First-principles data

1. Sc3As2S (Immm), (010) surface, 10.7 Å film: DFT-LDA (remark: doubtful: it includes the strain energy of another functional's geometry) surface energy 0.85 J m-2